Computed values

With DFT (r2SCAN), we obtain for BaZn2InSn intermetallic (space group P4/nmm, tetragonal) a modulus of the indium nuclear quadrupole coupling e²Qq/h of 214 MHz, a highest-frequency In NQR line of 35.7 MHz, a Vzz(Sn) of 1.44 ×10²¹ V/m² and a tin electric field gradient (EFG) asymmetry parameter of 0.00.
With DFT (r2SCAN), we obtain for TaMn2Pt intermetallic (space group P4/mmm, tetragonal) a modulus of the manganese nuclear quadrupole coupling e²Qq/h of 10.2 MHz and a highest-frequency Mn NQR line of 3.07 MHz.
With DFT (r2SCAN), we obtain for MgNb2Ir2 intermetallic (space group P4/mbm, tetragonal) a modulus of the niobium nuclear quadrupole coupling e²Qq/h of 77.9 MHz and a highest-frequency Nb NQR line of 12.8 MHz.
With DFT (r2SCAN), we obtain for SrRuRhP2 (strontium ruthenium rhodium phosphide) (space group I-4m2, tetragonal) a modulus of the ruthenium nuclear quadrupole coupling e²Qq/h of 13.2 MHz, a highest-frequency Ru NQR line of 3.97 MHz, a Vzz(Rh) of 3.02 ×10²¹ V/m², a rhodium electric field gradient (EFG) asymmetry parameter of 0.00, a Vzz(P) of -2.16 ×10²¹ V/m² and a phosphorus electric field gradient (EFG) asymmetry parameter of 0.87.
With DFT (r2SCAN), we obtain for Sc2IrGa intermetallic (space group P4/mmm, tetragonal) a modulus of the gallium nuclear quadrupole coupling e²Qq/h of 5.89 MHz and a highest-frequency Ga NQR line of 2.95 MHz.
Calculations on Tl2Ac2HfS6 (thallium actinium hafnium sulfide) (space group C2/m, monoclinic) with r2SCAN+rVV10 yield a modulus of the hafnium nuclear quadrupole coupling e²Qq/h of 33.0 MHz and a highest-frequency Hf NQR line of 7.02 MHz.
Calculations on Li2AcInO4 (space group I-42m) with DFT (r2SCAN) yield a modulus of the oxygen nuclear quadrupole coupling e²Qq/h of 3.38 MHz and a highest-frequency O NQR line of 1.01 MHz.
Calculations on Na4Al3Ge3O12Cl sodalite with DFT (r2SCAN) yield a modulus of the aluminum nuclear quadrupole coupling e²Qq/h of 0.316 MHz, a highest-frequency Al NQR line of 0.095 MHz, a Vzz(Ge) of 0.25 ×10²¹ V/m², a germanium electric field gradient (EFG) asymmetry parameter of 0.00, a modulus of the germanium nuclear quadrupole coupling e²Qq/h of 1.17 MHz and a highest-frequency Ge NQR line of 0.195 MHz.
With DFT (r2SCAN), we obtain for ScRuSbO6 (space group P42nm) a modulus of the ruthenium nuclear quadrupole coupling e²Qq/h of 198 MHz, a highest-frequency Ru NQR line of 59.0 MHz, a Vzz(Sb) of 6.53 ×10²¹ V/m², an antimony electric field gradient (EFG) asymmetry parameter of 0.19, a modulus of the antimony nuclear quadrupole coupling e²Qq/h of 85.8 MHz and a highest-frequency Sb NQR line of 25.6 MHz.
With DFT (r2SCAN), we obtain for Hf2Ni2Rh4B (space group I4/mmm) a modulus of the boron nuclear quadrupole coupling e²Qq/h of 0.211 MHz and a highest-frequency B NQR line of 0.105 MHz.
With DFT (r2SCAN), we obtain for PdPt7Bi2Sb2 (palladium platinum bismuth antimonide) (space group I4/mmm, tetragonal) a modulus of the bismuth nuclear quadrupole coupling e²Qq/h of 136 MHz, a highest-frequency Bi NQR line of 22.6 MHz, a Vzz(Sb) of -20.8 ×10²¹ V/m², an antimony electric field gradient (EFG) asymmetry parameter of 0.00, a modulus of the antimony nuclear quadrupole coupling e²Qq/h of 273 MHz and a highest-frequency Sb NQR line of 81.8 MHz.
Calculations on C9H6CoN6O2 (space group C2/m, monoclinic) with r2SCAN+rVV10 yield a modulus of the oxygen nuclear quadrupole coupling e²Qq/h of 7.89 MHz and a highest-frequency O NQR line of 2.21 MHz.
With DFT (r2SCAN), we obtain for Ti2TaB4 (titanium tantalum boride) (space group Immm, orthorhombic) a modulus of the tantalum nuclear quadrupole coupling e²Qq/h of 927 MHz and a highest-frequency Ta NQR line of 197 MHz.
Calculations on weberite (Na2MgAlF7) with DFT (r2SCAN) yield a modulus of the aluminum nuclear quadrupole coupling e²Qq/h of 1.92 MHz and a highest-frequency Al NQR line of 0.559 MHz.
Calculations on TiTaNi intermetallic (space group Fddd, orthorhombic) with DFT (r2SCAN) yield a modulus of the tantalum nuclear quadrupole coupling e²Qq/h of 1646 MHz, a highest-frequency Ta NQR line of 333 MHz, a Vzz(Ni) of -3.49 ×10²¹ V/m², a nickel electric field gradient (EFG) asymmetry parameter of 0.84, a modulus of the nickel nuclear quadrupole coupling e²Qq/h of 13.7 MHz and a highest-frequency Ni NQR line of 7.59 MHz.
Calculations on Ca2Au2Sb (calcium gold antimonide) (space group Immm, orthorhombic) with r2SCAN+rVV10 yield a modulus of the antimony nuclear quadrupole coupling e²Qq/h of 249 MHz and a highest-frequency Sb NQR line of 68.9 MHz.